Crystal & Case & Theory & Shortest Nb-Nb distance within the cluster [Å] & Shortest distance to a surface S atom [Å] & Net Bader charge on the cluster [e] & Net Hirshfeld spin moment on the cluster [μB] & Adhesion energy against the free cluster frozen in this shape (positive if bound) [eV] \\
\hline
a 3-atom Nb cluster on monolayer 1T-HfS2 & lowest flat-lying form & r²SCAN+rVV10 & 2.56 & 2.35 & 2.21 & 1.0 & 8.56 \\